| Formula | Symmetry | Case | Theory | Interatomic separation r(Cl-In) for the 4 In atoms closest to Cl [Å] | Cl–In bond-stretching force constant (4 nearest In neighbours) [eV/Å²] |
|---|---|---|---|---|---|
| zinc-blende InP | F-43m | Cl on P's site, charge +2 | hybrid DFT (HSE06) | 2.87 | -0.1 |